compound; functional; remark; result
PbSe (100) (Fm3̄m)/Ca₄As₂O (001) (I4/mmm); r2SCAN+rVV10; -; "ideal work of separation (W_sep) 1.12 J m-2; shortest nearest-neighbor distance across the interface 2.79 angstrom; interfacial dipole 1.45 eV"
a-LaScO₃/Si; r2SCAN meta-GGA; "a learned potential made the glass; this method failed its lab check"; "insulator mass density ρ 5.050 g/cm^3; high-frequency dielectric constant of the insulator 4.164"